DFT results

Ba1 O6 Sn1 Sr1 Ti1 (I-4)
functional: SevenNet-l3i5+D3(BJ) (machine-learned potential)
θD^el: 520.3 K

Ge2 Sb2 Te5 (Cm), Al atom occupying a Ge lattice site (Al_Ge) (site 2 of 2), sublattice concentration 1/8
functional: rev-vdW-DF2
remark: doubtful: it includes the strain energy of another functional's geometry
ΔE_sub: -0.45 eV

ordered Ba0.5Sr1.5InTaO6 (I4mm)
functional: GGA-PBE
volume per atom: 14.4 Å^3/atom

rhombohedral BaTiO3
functional: DFT-LDA
calculated bandgap energy: 2.53 eV
observed: BaTiO3 (tetragonal, P4mm): band gap = 3.2 eV (approximate)

ordered YSc0.5Ga0.5N2 (010) (Cm), thickness t = 8.1 Å
functional: GGA-PBEsol
electron affinity χ: 2.83 eV

Ge1 Na1 O5 Ta1 (C2/c)
functional: PBE0@PBE
calculated largest gap near EF: 6.056 eV
calculated E_gap (HOMO-LUMO): 6.056 eV

Hf1 O4 W1 (100) (I-4m2), thickness t = 4.0 Å
functional: GGA-PBE
workfunction: 3.81 eV

Li (110) (Im-3m), thickness t = 14.6 Å
functional: r2SCAN meta-GGA
surface energy per unit area: 0.50 J m⁻²

Li1 Sb1 Sn1 (100) (Cmc21), thickness t = 6.4 Å
functional: GGA-PBEsol
electron affinity χ: 3.65 eV

Mg2Zn3O5 (R3m)
functional: GGA-PBE
C13: 75.47 GPa
C33: 215.8 GPa
C44: 37.04 GPa

Cu1 O1 (101) (P42/mmc), thickness t = 7.7 Å
functional: GGA-PBE
mean nearest-neighbour distance: 1.880 Å
film thickness (nucleus to nucleus): 6.196 Å
shortest interatomic distance d_min: 1.843 Å

ordered Hf0.5Zr0.5N (P4/nmm), neutral Zr-on-Hf antisite (Zr_Hf), 32 atoms/cell
functional: GGA-PBEsol
electronic density of states near the Fermi level (within about 0.4 eV): 0.304 states/eV per atom

Pb1 Tl1, (11-20) film, ~10 Å thick ({110} of the parent cubic lattice), outermost Pb replaced by Sn
functional: DFT-LDA
workfunction: 4.16 eV

Cl1 Te17 Zn18 (R3m)
functional: GGA-PBEsol
remark: doubtful
largest local magnetic moment (spin contribution): 0.009 Bohr magnetons

bcc Fe (Im-3m), (110) surface, 9.9 Å film
functional: r2SCAN meta-GGA
workfunction: 4.88 eV
observed: work function = 5.05 eV (bcc, single crystal, (110) face)

spinel Sn3N4 (Fd-3m), neutral Sn vacancy (4-fold site), 28-atom cell, Sn-rich
functional: WC
remark: doubtful: it includes the strain energy of another functional's geometry
ΔEf: 7.97 eV

MgSiO3 (R3c), (11-20) surface, 4.9 Å film
functional: DFT-LDA
ionization potential (IP): 6.64 eV

ordered In0.5Ga0.5Se0.75Te0.25 (P3m1)
functional: HSE06+D3(BJ)
calculated largest gap near EF: 0.589 eV
calculated E_gap (HOMO-LUMO): 0.589 eV

1T-HfS2 (P-3m1)
functional: DFT-LDA
volume per atom: 20.6 Å^3/atom

ordered InAs0.75P0.25 (P-43m), neutral P-site vacancy (V_P), 32 atoms/cell
functional: HSE06 hybrid DFT
remark: doubtful: the step to a band edge, which was taken from another method's bands, may not hold here
calculated E_gap (HOMO-LUMO): 0.000 eV

TiPBr (P3m1), sheet, 3 layers
functional: HSE06 hybrid DFT
remark: doubtful
ionization potential (IP): 4.54 eV

ordered Ta1.5Nb1.5C2N (C2)
functional: GGA-PBE
average nearest-neighbor distance around N (CN = 5): 2.180 Å
average nearest-neighbor distance around C (CN = 5): 2.181 Å

TaMo (Cmmm), (100) surface, 8.0 Å film
functional: GGA-PBE
workfunction: 3.90 eV

Pb1 Sc1 Y1 (100) (I4/mmm), thickness t = 9.0 Å
functional: GGA-PBE
surface energy per unit area: 1.14 J m⁻²